First-principles data

According to PBEsol+D3(BJ), calcium zinc phosphide (CaZn$_{2}$P$_{2}$) [No. 164] ((0001)-plane biaxial strain: -1.5%) has a calculated band gap of 0.74 eV.
According to optB88-vdW, the Co-Al compound CoAl$_{4}$ [No. 139] has a calculated band gap of 0.00 eV.
At the BLYP level, hafnium zirconium vanadium nitride (Hf$_{2}$ZrVN$_{4}$) [No. 25] shows a density of states within about 0.2 eV of the Fermi level of 0.467 states/eV per atom.
At the TPSS level, Pt$_{2}$Ti$_{2}$GeSi [No. 115] ((001)-plane biaxial strain: -2.4%) shows a calculated band gap of 0.83 eV.
According to HISS, the Ca-Ni-Zn-Al compound CaNi$_{3}$ZnAl [No. 10] (remark: without LO-TO splitting) has a top optical phonon of 358 cm⁻¹.
According to DFT-r2SCAN, tetragonal yttrium disilicide (uniaxial [100] strain of -3%) (remark: without LO-TO splitting) has a top optical phonon of 435 cm⁻¹.
According to mTASK, In2GaAl2Sb5 [Imm2] has a hole mass (harmonic mean over directions) of 0.143 m_e.
According to rVV10, Sn$_{4}$Se$_{3}$S$_{5}$ [No. 8] has a mean distance from the Sn site to its 6 nearest neighbours of 2.684 Å.
At the DFT-PBEsol level, cobalt gallium fluoride (CoGaF$_{6}$) [No. 148] (remark: doubtful: two programs disagree under PBEsol) shows a density of states within about 0.2 eV of the Fermi level of 0.758 states/eV per atom.
According to MACE-MPA-0 (machine-learned potential), HgZn4Te5 [R3m] (-1.5% uniaxial strain along [1-100]) (remark: without LO-TO splitting) has a top optical phonon of 178 cm⁻¹.
At the TPSS level, SrMg5Sb4 [P-3m1] (remark: doubtful: it includes the strain energy of another functional's geometry) shows an energy of formation of -0.60 eV per atom.
According to DFT-HSE06, yttrium zirconium tin carbide (YZrSnC) [No. 186] has a density of states within about 0.2 eV of the Fermi level of 0.220 states/eV per atom.